Calculated properties

| crystal | case | functional | remark | result |
|---|---|---|---|---|
| the reaction IrO(MeCp)* → IrO* + (MeCp)* on Ir(100) | - | rev-vdW-DF2 | this method missed its lab check; an adsorbate's ring lies on the surface, and has nearly left its metal | reaction barrier measured from the adsorbed reactant 0.22 eV |
| reaction PH* → H* + P* on Al/Cu-terminated θ-CuAl2(101) | - | rev-vdW-DF2 | this method missed its lab check | reaction barrier measured from the adsorbed reactant 0.51 eV |
| the reaction Rh(CH2CHCH2)(CO)2* → Rh(CH2CHCH2)(CO)* + CO* on Rh(100) | - | RPBE//rev-vdW-DF2 | it probably has a faster way to split | reaction barrier measured from the adsorbed reactant 0.08 eV; transition-state energy referenced to the vapor-phase reactant -1.64 eV |
| reaction (EtCp)* → cyclo[C(CHCH3)CHCHCHCH]* + H* on Co/Si-terminated CoSi2(110) | - | rev-vdW-DF2 | this method missed its lab check | reaction barrier measured from the adsorbed reactant 0.14 eV |
| surface dissociation step Hf(NH$_{3}$)F* + * → Hf(NH$_{2}$)F* + H* on Hf/N-terminated HfN(100) | - | optB88-vdW//rev-vdW-DF2 | the same calculation in rev-vdW-DF2 missed its lab check; the barrier may be too low, as DFT didn't follow the whole path | reaction barrier measured from the adsorbed reactant 0.19 eV |
| NiI$_{2}$_ads → NiI_ads + I_ads on aluminum-terminated Ni$_{2}$Al$_{3}$(10-11) | - | r²SCAN+rVV10//rev-vdW-DF2 | the same calculation in rev-vdW-DF2 missed its lab check | reaction barrier measured from the adsorbed reactant 0.18 eV |
| reaction Co(acac)2* → Co(CH3C(O)CHC(CH2)O)(acac)* + H* on Co/Si-terminated CoSi(100) precovered with 20.5 Co per nm² | 1.56 nm² cell, acac: acetylacetonate | optB88-vdW//rev-vdW-DF2 | the same calculation in rev-vdW-DF2 missed its lab check on clean surfaces' barriers | reaction barrier measured from the adsorbed reactant 0.50 eV; transition-state energy referenced to the vapor-phase reactant -3.31 eV; transition-state energy relative to that on the clean surface, both referenced to the gas phase -1.00 eV |
| the reaction CH3C(CH2)(CH3)N* → CH3C(CH2)CH3* + N* on Si-terminated Mo3Si(110) precovered with 14.8 Si per nm² | 1.35 nm² cell | optB88-vdW//rev-vdW-DF2 | the same calculation in rev-vdW-DF2 missed its lab check on clean surfaces' barriers; the surface itself rearranges; an adsorbed state may be short-lived; the layer has a lower arrangement that the search missed; the layer rearranges into a lower form than its reference; the barrier may be too low, as DFT didn't follow the whole path | reaction barrier measured from the adsorbed reactant 0.92 eV |
| reaction Ru(cymene)(tmm)* → Ru(tmm)* + cymene* on Ru(0001) precovered with 1.9 tmm per nm² | 1.59 nm² cell, cymene: p-cymene, tmm: trimethylenemethane | optB88-vdW//rev-vdW-DF2 | the same calculation in rev-vdW-DF2 missed its lab check on clean surfaces' barriers; DFT didn't follow the whole path | reaction barrier measured from the adsorbed reactant 1.34 eV; transition-state energy referenced to the vapor-phase reactant 0.05 eV |
| reaction Zr(CH3O)(MeCp)(CH3)* → Zr(CH3O)(MeCp)* + CH3* on Al-terminated D023-ZrAl3(110) | - | RPBE//rev-vdW-DF2 | - | reaction barrier measured from the adsorbed reactant 0.27 eV |
| reaction cyclo[CCHCHCHCH]* → CHCHCHCHC* on Si-terminated hexagonal MoSi2(10-11) | - | rev-vdW-DF2 | this method missed its lab check | reaction barrier measured from the adsorbed reactant 1.19 eV |
| elementary step SiHOCH$_{3}$* → SiOCH$_{3}$* + H* on the Si-terminated ZrSi$_{2}$(021) surface, axes c < a < b | - | rev-vdW-DF2 | this method missed its lab check; the barrier may be too low, as DFT didn't follow the whole path | reaction barrier measured from the adsorbed reactant 0.27 eV |
| reaction Ni(dmap)2* → Ni(CH3N(CH3)CH2C(CH3)O)(dmap)* + H* on Ni/Si-terminated NiSi(111) precovered with 1.3 dmap per nm² | 1.54 nm² cell, dmap: 1-dimethylamino-2-propoxide | optB88-vdW//rev-vdW-DF2 | the same calculation in rev-vdW-DF2 missed its lab check on clean surfaces' barriers; the barrier may be far too high, as the path may not begin at the reactant's lowest pose | reaction barrier measured from the adsorbed reactant 2.30 eV; transition-state energy referenced to the vapor-phase reactant -2.37 eV |
| AlCl3* dissociation into AlCl2* and Cl* on Al-terminated Al3Ta(110) with 15.1 preadsorbed F atoms per nm² | 1.4 nm² cell | RPBE//rev-vdW-DF2 | the surface itself rearranges; the layer rearranges into a lower form than its reference; it may split as it lands; counts from the reactant's rearranged layer; the search may have missed a lower arrangement of the layer; may include a further rebuilding of the surface | reaction barrier measured from the adsorbed reactant 0.32 eV |
| fragmentation of surface-bound SiH$_{3}$N(CH$_{3}$)$_{2}$ into N(CH$_{3}$)$_{2}$ and SiH$_{3}$ adsorbates on Si-terminated NbSi$_{2}$(10-12) after preadsorption of 9.1 × 10¹⁴ Cl atoms/cm² | lateral cell area: 1.53 nm² | r²SCAN+rVV10//rev-vdW-DF2 | the same calculation in rev-vdW-DF2 missed its lab check on clean surfaces' barriers; the surface itself rearranges; an adsorbed state may be short-lived; the layer has a lower arrangement that the search missed; the layer rearranges into a higher form than its reference, and a lower one may exist; the search may have missed a lower arrangement of the layer; may include a further rebuilding of the surface | reaction barrier measured from the adsorbed reactant 1.34 eV |
| surface dissociation step CHC* + * → C2* + H* on Si/Ti-terminated Ti$_{5}$Si$_{3}$(0001) | - | r²SCAN+rVV10//rev-vdW-DF2 | the same calculation in rev-vdW-DF2 missed its lab check; run without spin, with rev-vdW-DF2's change with spin added; the program warned about an electronic state | reaction barrier measured from the adsorbed reactant 1.36 eV |
| the reaction Sc(Me-amd)Cp2* → Sc(CH3NC(CH3)NCH2)Cp2* + H* on Al/Sc-terminated Al3Sc(111) precovered with 3.4 C2H5 per nm² | 2.03 nm² cell, Me-amd: N,N'-dimethylacetamidinate | rev-vdW-DF2 | this method missed its lab check on clean surfaces' barriers | reaction barrier measured from the adsorbed reactant 1.32 eV; transition-state energy referenced to the vapor-phase reactant 0.50 eV |
| reaction Mo((CH$_{3}$)$_{3}$CN)2Cl$_{2}$* → Mo(CH$_{3}$C(CH$_{2}$)(CH$_{3}$)N)((CH$_{3}$)$_{3}$CN)Cl$_{2}$* + H* on Mo(110) precovered with 11.4 O per nm² | lateral cell area: 1.75 nm² | optB88-vdW//rev-vdW-DF2 | the same calculation in rev-vdW-DF2 missed its lab check on clean surfaces' barriers; the layer rearranges into a higher form than its reference, and a lower one may exist; it may split as it lands; the layer has a lower arrangement that the search missed; the barrier may be too high, as the path starts above the reactants' lowest state | reaction barrier measured from the adsorbed reactant 1.57 eV |
| decomposition of Al(CH$_{3}$)$_{2}$* to Al(CH$_{3}$)* + CH$_{3}$* on the (110) face of RhAl terminated by both aluminum and rhodium and carrying 9.9 Al adatoms per square nanometer | lateral cell area: 1.01 nm² | r²SCAN+rVV10//rev-vdW-DF2 | the same calculation in rev-vdW-DF2 missed its lab check on clean surfaces' barriers; the saddle is mainly another motion than the bond's breaking | reaction barrier measured from the adsorbed reactant 0.01 eV; reverse activation barrier from the separately adsorbed products 1.07 eV; transition-state energy relative to that on the clean surface, both referenced to the gas phase 0.09 eV |
| surface dissociation step Al(CH$_{3}$)$_{3}$F* + * → Al(CH$_{3}$)$_{3}$* + F* on Al/Ru-terminated RuAl(110) | - | RPBE//rev-vdW-DF2 | a bond is so stretched that an adsorbate may be little more than its pieces; only an estimate, as no saddle converged | reaction barrier measured from the adsorbed reactant 0.17 eV |
| dissociation of adsorbed cyclo[C(CH$_{3}$)(SiCl$_{3}$)CHCHCHCH] into adsorbed cyclo[C(CH$_{3}$)(SiCl$_{2}$)CHCHCHCH] and adsorbed Cl on the Si-terminated (210) surface of HfSi (cell axes ordered b < c < a) | - | rev-vdW-DF2 | this method missed its lab check | reaction barrier measured from the adsorbed reactant 0.78 eV; transition-state energy referenced to the vapor-phase reactant -0.44 eV |
| splitting of adsorbed TaBr$_{5}$ into adsorbed TaBr$_{4}$ and one bromine adatom on Si-terminated TaSi$_{2}$(10-12) with silicon predeposited at an areal density of 11.8 atoms/nm² | lateral cell area: 1.53 nm² | optB88-vdW//rev-vdW-DF2 | the same calculation in rev-vdW-DF2 missed its lab check on clean surfaces' barriers; the top lies below the separated reactants or products | reaction barrier measured from the adsorbed reactant -0.01 eV; transition-state energy referenced to the vapor-phase reactant -1.52 eV |
| surface Ni(CO)$_{4}$ splitting into Ni(CO)$_{3}$ and CO, all adsorbed, on Al/Ni-terminated NiAl(110) precovered with 4.3 CO per nm² | lateral cell area: 0.94 nm² | r²SCAN+rVV10//rev-vdW-DF2 | the same calculation in rev-vdW-DF2 missed its lab check on clean surfaces' barriers; an adsorbed state may be short-lived; it may split as it lands | reaction barrier measured from the adsorbed reactant 0.00 eV |
| bond scission of adsorbed HCOOH that gives COOH* and H* on platinum (111) | - | optB88-vdW//rev-vdW-DF2 | the same calculation in rev-vdW-DF2 missed its lab check | reaction barrier measured from the adsorbed reactant 0.75 eV; transition-state energy referenced to the vapor-phase reactant 0.10 eV |